Calculated properties

Calculations on cubic FeCu3Se4 [#215] with SevenNet-l3i5 (machine-learned potential) yield an incompressibility of 34 GPa.
Calculations on triclinic Ca3Sr3SeTeS4 [#1] (superlattice with 1/1 periodicity) with r2SCAN meta-GGA yield a cell volume per atom of 27.5 Å³ per atom.
With r2SCAN+D3(BJ), we obtain for a sheet of Ni2SnTe2 (two layers, parallel, Te over Te) a lattice parameter along the a axis of 3.813 Å, a mean nearest-neighbour distance of 2.541 Å, a vertical distance between the top and bottom atoms of 14.19 Å and an interlayer separation d (center to center) of 8.958 Å.
With DFT-LDA, we obtain for a 2D sheet of ZnSnS2 (bilayer, parallel stacking, S over S) a near-Fermi-level density of states (DOS, window half-width ≈ 0.2 eV) of 0.274 states/eV per atom.
Calculations on cubic Ag3Pt [#221] with DFT (PBEsol) yield a cell volume per atom of 16.1 Å³ per atom.
With r2SCAN meta-GGA, we obtain for tetragonal Cu2MgSr [#123] a calculated bandgap of 0.00 eV.
With mBEEF, we obtain for orthorhombic AgCuPd3Sb [#51] (superlattice with 2/2 periodicity) (remark: doubtful: it includes the strain energy of another functional's geometry) a formation enthalpy of -0.28 eV/atom.
Calculations on trigonal CuNi3Ca2Ge2 [#156] with DFT (PBEsol) yield a near-Fermi-level density of states (DOS, window half-width ≈ 0.4 eV) of 0.518 states/eV per atom, a VRH shear modulus G of 41.28 GPa, an aggregate Young's modulus Y (VRH) of 105.2 GPa, a c11 of 207.7 GPa, a c12 of 77.20 GPa and a c13 of 22.85 GPa.
With MACE-MPA-0 (machine-learned potential), we obtain for monoclinic AgCuCaSr3Sb2 [#6] (superlattice with 2/2 periodicity) a VRH shear modulus G of 16.57 GPa, an aggregate Young's modulus Y (VRH) of 42.26 GPa, a VRH Poisson's ratio of 0.276, a polycrystalline longitudinal sound velocity of 3.284 km s⁻¹, a speed of sound (shear waves, polycrystal) of 1.828 km s⁻¹ and a Debye characteristic temperature from elastic data of 194.9 K.
With WC, we obtain for tetragonal ScSeF [#129] a calculated bandgap of 0.46 eV.
With DD-r2SCANH, we obtain for CaSn2Se3 [P-3m1] a calculated bandgap of 0.82 eV.
Calculations on tetragonal MnCaO2 [#123] (superlattice with 1/1 periodicity) with DFT (PBEsol) (remark: not the ground state) yield a magnetic moment of 1.24 μB/atom.